| Crystal | Space group | Theory | Remark | Incompressibility [GPa] |
|---|---|---|---|---|
| CaSiTeO6 | P312 | PBEsol | - | 123 |
| LiLa2AuO2Se2 | P-4m2 | PBEsol | - | 75 |
| HfTiNi6 | Cmmm | PBEsol | - | 204 |
| Si3N2O3 | Cmcm | MACE-MPA-0 (machine-learned potential) | - | 234 |
| CdY2SiO6 | R-3 | SevenNet-l3i5 (machine-learned potential) | - | 129 |
| Ti2WCu | Fm-3m | PET-OMat-S (machine-learned potential) | - | 147 |
| In5GaP4Sb2 | P3m1 | PET-MAD-S 1.6 (machine-learned potential) | - | 56 |
| Zr5TaAu2 | P-4m2 | PBEsol | - | 144 |
| CaMg5As4 | P-3m1 | optB88-vdW | - | 52 |
| Ca2ThTe2S2 | Cmmm | SevenNet-0 (machine-learned potential) | - | 33 |
| SrLaAgIn | F-43m | PBEsol | - | 44 |
| half-Heusler ScPtSb | F-43m | r2SCAN | - | 124 |
| AlInGa2S4Se2 | P1 | PBEsol | doubtful: it relaxed to a cell whose proportions differ from the given one's by over 8% | 31 |
| GaAl5N6 | P31m | PBEsol | - | 200 |
| ScTeH | P-6m2 | LDA | - | 91 |
| Ba2AgSb | R3m | PET-OMat-S (machine-learned potential) | - | 16 |
| Nb2VMo | Fm-3m | MACE-MPA-0 (machine-learned potential) | - | 191 |
| Cd2Si2PSbAs2 | C2 | PBEsol | - | 66 |
| Ta2W3Mo | Amm2 | EAM (force field) | - | 254 |
| Ba2SrIn3Sn3H3 | R3 | PBEsol | - | 38 |
| MgTiIrGa | F-43m | PET-OMAD-S (machine-learned potential) | - | 150 |
| Ru3HgSiGe | I4/mmm | PBEsol | - | 214 |
| Cd4SSe2Te | P4/mmm | SevenNet-l3i5 (machine-learned potential) | - | 59 |
| ZnSnSbP | Cc | PBEsol | - | 58 |